Calculated properties

non-crystalline In–Ga–Zn oxide with [In]:[Ga]:[Zn] = 3:1:2, O atom (bonded to 1 In, 1 Ga and 2 Zn; 2.66 Å from the defect) at interstitial H (charge +1; as a hydroxyl; nearest metals In at 2.6 Å, In at 2.6 Å, In at 2.7 Å, Ga at 2.8 Å and Ga at 2.9 Å) / r2SCAN (remark: such values missed their lab check; a learned potential made the glass) / C_Q(¹⁷O) 2.39 MHz / ηQ 0.31
amorphous-phase InGaZnO4, O atom (bonded to 1 In, 1 Ga and 1 Zn at 1.83 to 2.18 Å), sample 1, generated by quenching, no defect introduced / LAK on r2SCAN geometries (remark: such values missed their lab check; a learned potential made the glass) / C_Q(¹⁷O) 2.60 MHz
amorphous Ga-Zn mixed oxide with a molar Ga-to-Zn ratio of 5:1, O atom (bonded to 3 Ga and 1 Zn; 2.92 Å from the defect) at an O vacancy holding one H (charge +1; as H on metal; the missing O was bonded to 3 Ga; nearest metals Ga at 1.8 Å, Ga at 2.2 Å, Ga at 2.4 Å, Ga at 3.3 Å and Ga at 3.5 Å) / HSE06 on r2SCAN geometries (remark: such values missed their lab check; a learned potential made the glass) / C_Q(¹⁷O) 2.72 MHz
amorphous In-Ga-Zn oxide (In:Ga:Zn = 2:1:2), O atom (bonded to 2 Ga and 2 Zn; 2.53 Å from the defect) at interstitial H (charge -1; as a hydroxyl; nearest metals Zn at 2.4 Å, Ga at 2.5 Å, Ga at 2.6 Å, In at 2.8 Å and Ga at 2.8 Å) / r2SCAN (remark: such values missed their lab check; a learned potential made the glass; the structure isn't a minimum in HSE06; it may ionize in a larger cell; metals trap two of the electrons, and in HSE06 such forms are almost never as stable as charge +1; includes a lasting rearrangement of the glass) / C_Q(¹⁷O) 2.64 MHz / ηQ 0.36